{"compound": "TiCo₄Al₃", "space_group": "I4/mmm, no. 139", "method": "DFT (PBEsol)", "energy of formation [eV/atom]": -0.62}
{"compound": "V5Co", "space_group": "P4/mmm", "method": "r2SCAN meta-GGA", "density [g/cm³]": 6.873, "mean distance to the nearest neighbour [Å]": 2.534, "lattice constant a [Å]": 2.939, "lattice constant c [Å]": 8.774, "mean distance from the V site to its first shell of neighbours [Å]": 2.681}
{"compound": "BaLaNi₂Bi₂", "space_group": "P3̄m1, no. 164", "method": "HSE06 hybrid DFT", "volume [Å³/atom]": 27.2}
{"compound": "Li3TaTe4", "space_group": "P-43m", "method": "DFT (PBEsol)", "elastic constant C44 [GPa]": 1.31, "Poisson's ratio (Hill average)": 0.316}